{"formula": "m-zirconium oxide", "case": "hafnium dopant on a zirconium site paired with interstitial oxygen, charge -1, spin 1/2, about C1 symmetry, nucleus: Zr with 8 O at 2.06 to 2.37 Å, 2.35 Å from the atom with the most spin", "xc": "r2SCAN on HSE06 geometries", "remark": "this charge is never the stable one", "quadrupolar coupling constant of ⁹¹Zr [MHz]": -32.6, "local spin population from Voronoi analysis [electrons]": -0.005}
{"formula": "hafnium zirconate", "sg": "Pc, #7", "case": "strontium dopant on a hafnium site paired with a tantalum dopant on a hafnium site, polar orthorhombic phase, Hf and Zr in alternate (001) planes, charge 0, spin 1/2, about C1 symmetry, nucleus: Zr with 7 O at 2.03 to 2.29 Å, 4.01 Å from the atom with the most spin", "xc": "DD-PBE0 on HSE06 geometries", "remark": "this charge is never the stable one", "quadrupolar coupling constant of ⁹¹Zr [MHz]": 23.1, "local spin population from Voronoi analysis [electrons]": 0.009}